DFT results

Cu1 In1 S3 Zr1 (Cmcm) | r2SCAN meta-GGA | calculated least direct gap slope with log volume: 5.85 eV | hydrostatic bulk modulus: 39.4 GPa
B4 Ce2 Ir5 (Fmmm) | r2SCAN meta-GGA | site moments (Ce): 0.89 μB
Fe2PdPt3 (Fddd) | r2SCAN meta-GGA | mean Bader charge (Fe): 0.87 e | mean Bader charge (Pd): -0.11 e | mean Bader charge (Pt): -0.55 e
Ge1 Rh1 Sc1 (Pnma) | r2SCAN meta-GGA | elastic constant (C11): 210 GPa | elastic constant (C12): 81.4 GPa | elastic constant (C13): 103 GPa | elastic constant (C22): 235 GPa | elastic constant (C23): 142 GPa | elastic constant (C33): 239 GPa